Simulation summary

Crystal & Space group & System & Functional & Result \\
\hline
CaIrCoSi$_{2}$ & I$\bar{4}$m2 & - & DFT-r2SCAN & lowest optical phonon frequency at Γ (imaginary shown as negative) 179.9 cm⁻¹ \\
Y$_{2}$ScAlN$_{4}$ & Pmmm & - & DFT-PBEsol & lowest optical phonon frequency at Γ (imaginary shown as negative) -293.6 cm⁻¹ \\
LaSc5Al4 & P4/mmm & - & PET-OMat-S (machine-learned potential) & lowest optical phonon frequency at Γ (imaginary shown as negative) 66.99 cm⁻¹ \\
SnSe2 & R-3m & - & BEEF-vdW & lowest optical phonon frequency at Γ (imaginary shown as negative) 101.5 cm⁻¹ \\
NaAgCaSnS$_{4}$ & I$\bar{4}$ & - & MACE-MPA-0 (machine-learned potential) & lowest optical phonon frequency at Γ (imaginary shown as negative) 53.59 cm⁻¹ \\
RbGeH$_{2}$ & C2 & - & MACE-MPA-0 (machine-learned potential) & lowest optical phonon frequency at Γ (imaginary shown as negative) 38.86 cm⁻¹ \\
Na$_{2}$Pb$_{2}$S$_{3}$ & C2/m & - & DFT-PBEsol & lowest optical phonon frequency at Γ (imaginary shown as negative) 44.99 cm⁻¹; direction-averaged optical dielectric constant 6.754; n$_{avg}$ (long-wavelength limit, mean over directions) 2.599 \\
Ca$_{2}$PbBr$_{6}$ & C2/m & (001) plane strained biaxially by +2.4% & r2SCAN+D3(BJ) & lowest optical phonon frequency at Γ (imaginary shown as negative) 13.17 cm⁻¹ \\
BaSr$_{3}$Mg$_{2}$As$_{4}$ & Cm & - & MACE-MPA-0 (machine-learned potential) & lowest optical phonon frequency at Γ (imaginary shown as negative) 62.01 cm⁻¹ \\
Cd$_{4}$Hg$_{2}$S$_{4}$TeSe & P1 & (001) plane strained biaxially by +1.5% & MACE-MPA-0 (machine-learned potential) & lowest optical phonon frequency at Γ (imaginary shown as negative) 25.57 cm⁻¹ \\
Cs$_{2}$PdF$_{6}$ & P$\bar{3}$m1 & at a pressure of 10 GPa & DFT-r2SCAN & lowest optical phonon frequency at Γ (imaginary shown as negative) 94.18 cm⁻¹; direction-averaged optical dielectric constant 3.016; n$_{avg}$ (long-wavelength limit, mean over directions) 1.737; n$_{e}$ − n$_{o}$ -0.023 \\
Rb$_{2}$SCl$_{4}$I$_{2}$ & I4/mmm & - & DFT-r2SCAN & lowest optical phonon frequency at Γ (imaginary shown as negative) 15.45 cm⁻¹ \\
Rb$_{2}$AuF & R$\bar{3}$m & - & DFT-r2SCAN & lowest optical phonon frequency at Γ (imaginary shown as negative) 57.53 cm⁻¹ \\
Cd7Se6Te & R3m & - & DFT-PBEsol & lowest optical phonon frequency at Γ (imaginary shown as negative) 17.61 cm⁻¹ \\
Nb$_{3}$Mo$_{3}$RuCu & Pmm2 & - & PET-OMat-S (machine-learned potential) & lowest optical phonon frequency at Γ (imaginary shown as negative) 91.99 cm⁻¹ \\
Co$_{2}$NiGe$_{2}$ & R3m & -1.6% uniaxial deformation along [11$\bar{2}$0] & DFT-PBEsol & lowest optical phonon frequency at Γ (imaginary shown as negative) 130.0 cm⁻¹ \\
ε1-Cu$_{3}$Ge & - & (010) plane strained biaxially by +2% & DFT-PBEsol & lowest optical phonon frequency at Γ (imaginary shown as negative) 96.38 cm⁻¹ \\
WSe$_{3}$ & Im$\bar{3}$ & - & DFT-PBEsol & lowest optical phonon frequency at Γ (imaginary shown as negative) 86.52 cm⁻¹ \\
half-Heusler MgCuSb & - & - & DFT-HSE06 & lowest optical phonon frequency at Γ (imaginary shown as negative) 162.0 cm⁻¹ \\
TiS & P$\bar{6}$m2 & shear strain of +1.5% between the [1$\bar{1}$00] and [0001] directions & DFT-r2SCAN & lowest optical phonon frequency at Γ (imaginary shown as negative) 319.3 cm⁻¹ \\
Sr6SnGeNF & F-43m & - & DFT-r2SCAN & lowest optical phonon frequency at Γ (imaginary shown as negative) -38.12 cm⁻¹ \\
K$_{2}$Li$_{4}$BiSb & Pmm2 & -0.75% uniaxial deformation along [001] & DFT-HSE06 & lowest optical phonon frequency at Γ (imaginary shown as negative) 64.07 cm⁻¹ \\
kesterite-type Cu$_{2}$ZnSnS$_{4}$ & - & under uniaxial strain of +3% in the [001] direction, other dimensions fixed & SevenNet-l3i5 (machine-learned potential) & lowest optical phonon frequency at Γ (imaginary shown as negative) 70.40 cm⁻¹ \\
Mg$_{3}$Ga$_{2}$O$_{6}$ & R3m & - & MACE-MPA-0 (machine-learned potential) & lowest optical phonon frequency at Γ (imaginary shown as negative) 61.70 cm⁻¹ \\
ScIrGa$_{2}$ & Cmcm & at a pressure of 6 GPa & PET-OMat-S (machine-learned potential) & lowest optical phonon frequency at Γ (imaginary shown as negative) 70.51 cm⁻¹ \\
NaSrAt$_{3}$ & P6$_{3}$/mmc & at a pressure of 3 GPa & DFT-r2SCAN & lowest optical phonon frequency at Γ (imaginary shown as negative) -72.61 cm⁻¹; direction-averaged optical dielectric constant 3.979; n$_{avg}$ (long-wavelength limit, mean over directions) 1.995; n$_{e}$ − n$_{o}$ -0.082 \\
Ga$_{2}$MoWO$_{8}$F$_{2}$ & P$\bar{4}$m2 & under uniaxial strain of +1.6% in the [100] direction, other dimensions fixed & PET-OMat-S+D3(BJ) (machine-learned potential) & lowest optical phonon frequency at Γ (imaginary shown as negative) 57.36 cm⁻¹ \\
CsSbO$_{2}$ & C2/c & - & PET-OMAD-S (machine-learned potential) & lowest optical phonon frequency at Γ (imaginary shown as negative) 38.01 cm⁻¹ \\
LuWN$_{3}$ & P2$_{1}$/m & - & PET-MAD-S 1.6 (machine-learned potential) & lowest optical phonon frequency at Γ (imaginary shown as negative) 78.51 cm⁻¹ \\
PB$_{3}$O$_{6}$ & C2 & - & PET-OMAD-S (machine-learned potential) & lowest optical phonon frequency at Γ (imaginary shown as negative) -53.65 cm⁻¹ \\
ZrPt2S2Se4 & P3m1 & +1.5% shear strain between [11-20] and [1-100] & rVV10 & lowest optical phonon frequency at Γ (imaginary shown as negative) 25.55 cm⁻¹ \\
BiSeCl & P6$_{3}$mc & in the unit cell of BiSeBr & HSE06+D3 & lowest optical phonon frequency at Γ (imaginary shown as negative) 12.36 cm⁻¹ \\